DFT results

Au on Hf's site in HfZrO4 (space group Cmmm) was studied in HSE, where its zero phonon line (hole capture at charge -2) equals 2.77 eV, its relaxation energy (hole capture at charge -2) equals 1.31 eV, its mean phonon energy (hole capture at charge -2) equals 68 meV, its lower bound on the Huang Rhys factor (hole capture at charge -2) equals 19.2, its classical barrier to nonradiative capture (hole capture at charge -2) equals 0.41 eV and its emission peak if radiative (hole capture at charge -2) equals 1.46 eV.
O diffusion along the Σ5(210)[001] symmetric tilt GB in bcc Mo was studied in r²SCAN (remark: this method missed its lab check), where its segregation energy from its most stable site in bulk Mo (negative if bound) equals -2.66 eV.
Within RPBE on rescaled r²SCAN geometries, a free-standing 1.16 nm thick (100) film of Ir (space group Fm-3m) (6 atomic layers, with 6.7 H atoms/nm² adsorbed in an ordered layer on the top face) (remark: this method missed its lab check on elements' work functions) is found to have a work function (mean of the top and bottom faces) of 5.44 eV.
Within transition-state theory with Eckart tunneling on PBE0-D3(BJ)//ωB97X-D3(BJ), gas-phase protolytic ligand exchange between TiCl4 and HN(CH3)2 forming Ti(N(CH3)2)Cl3 and HCl (remark: the same calculation in ωB97M-V missed its lab check on rates) is found to have a log10 of the rate constant in cm³ molecule⁻¹ s⁻¹ (100 °C, high-pressure limit) of -19.3, a log10 of the rate constant in cm³ molecule⁻¹ s⁻¹ (200 °C, high-pressure limit) of -18.2, a log10 of the rate constant in cm³ molecule⁻¹ s⁻¹ (300 °C, high-pressure limit) of -17.4 and a log10 of the rate constant in cm³ molecule⁻¹ s⁻¹ (400 °C, high-pressure limit) of -16.9.
Within scalar-relativistic r²SCAN, an isolated V⁰–Hg⁰ atom pair (lowest-energy state found, separate α and β spatial orbitals) is found to have a net number of unpaired spins (0.7 Å apart) of 3, a net number of unpaired spins (0.8 Å apart) of 3, a net number of unpaired spins (0.9 Å apart) of 3, a net number of unpaired spins (1 Å apart) of 3, a net number of unpaired spins (1.1 Å apart) of 3 and a net number of unpaired spins (1.2 Å apart) of 5.
Within r²SCAN+rVV10//rev-vdW-DF2, the reaction Ni(CO)4(g) + Al(CH3)3(g) → NiAl(s) + 3/2 C2H6(g) + 4 CO(g) (remark: this method missed its lab check, putting depositions too far uphill) is found to have an electronic reaction energy of 0.65 eV, a reaction free energy with each gas at 1 bar (200 °C) of -1.34 eV, a reaction free energy with each gas at 1 bar (300 °C) of -1.73 eV and a reaction free energy with each gas at 1 bar (400 °C) of -2.12 eV.
an Ru monomer on Ru(10-10) was studied in GGA-PBEsol (remark: the same calculation in r2SCAN+rVV10 missed its lab check on metal adatoms; functionals disagree on its spin), where its adsorption energy from the free atom (negative if bound) equals -6.855 eV.
the aqueous cleavage of the Si-Si bond of Si(OH)F-Si on an edge of a ten-atom cage cut from silicon and capped with H, as on a (100) face (a cluster model of silicon) by HF (3 further explicit waters, etchant at 1 mol/L, associative path) was studied in B3LYP-D4/C-PCM (remark: this method missed its lab check), where its Gibbs energy rise at 25 °C (between the two points that set ωB97M-V's barrier) equals 79.3 kJ/mol.